Calculated properties

Calculations on tetragonal Ag₂CdSnS₄ (space group I4̄) with HSE06 yield a calculated Eg^dir of 1.54 eV, a calculated band gap including spin-orbit coupling of 1.53 eV, a crystal density of 4.80 g cm⁻³ and an E_hull (compound itself excluded from the hull) of -22 meV per atom. In experiments on Ag2CdSnS4 (orthorhombic, Cmc21), the density is 4.9521 g/cm³ (X-ray density).